Computed values

L12 Cu₃Al [Pm3̄m, No. 221] | EAM (force field) | energy relative to the Fm-3m structure: -129.4 meV/atom
tetragonal Al1 Hf1 Pd2 [P4/mmm, No. 123] | LDA (remark: doubtful: it includes the strain energy of another functional's geometry) | energy relative to the Fm-3m structure: 46.57 meV/atom
cubic Ag1 Au1 Mg2 [Fm3̄m, No. 225], I4/mmm before relaxation | EAM (force field) | energy relative to the Fm-3m structure: 0.00 meV/atom
orthorhombic Ge1 Zr1 [Cmcm, No. 63] | WC (remark: doubtful: it includes the strain energy of another functional's geometry) | energy relative to the Fm-3m structure: -72.19 meV/atom
Sr2LuPO6 [Fm-3m], started as R-3 | LDA | energy relative to the Fm-3m structure: 0.00 meV/atom
orthorhombic Nb1 W3 [Immm, No. 71] | WC (remark: doubtful: it includes the strain energy of another functional's geometry) | energy relative to the Fm-3m structure: 9.63 meV/atom
rhombohedral As1 Au1 Sr2 [R3m, No. 160] | SCAN (remark: doubtful: it includes the strain energy of another functional's geometry) | energy relative to the Fm-3m structure: 96.97 meV/atom
tetragonal In1 Mg1 Ni2 [P4/mmm, No. 123] | HSE03 (remark: doubtful: it includes the strain energy of another functional's geometry) | energy relative to the Fm-3m structure: 17.96 meV/atom